Computed values

| Compound | Symmetry | System | Method | Remark | Largest atomic spin magnetic moment [μ_B] |
|---|---|---|---|---|---|
| Co2AgCu | I4/mmm | (100) surface, 7.1 Å film | HSE06 | doubtful: the cells may be in different spin or electronic states, so their differences needn't come from the stated change | 2.304 |